DFT results

Crystal & Symmetry & Case & Method & Remark & Result \\
\hline
quartz (silicon(IV) oxide) & P3221 & Pt at an interstitial site, total magnetic moment 1 μB for q = +1 and 0 μB for q = 0 & DFT (r2SCAN) & such energies were too low in their lab check & photon energy of vertical emission on electron capture at charge +1, if radiative 2.36 eV; vertical electron photoionization energy of the defect in charge state 0 5.61 eV; vertical PL energy, valence band hole captured by the defect at q = 0 1.00 eV; vertical optical transition energy for hole ionization at q = +1 4.25 eV \\
monoclinic hafnium(IV) oxide & - & substitutional Mo on the Hf site, total magnetic moment 0 μB for q = +2 and 1 μB for q = +1 & DD-r²SCAN & such values missed their lab check & photon energy of vertical emission on electron capture at charge +2, if radiative 3.35 eV; vertical electron photoionization energy of the defect in charge state +1 5.29 eV \\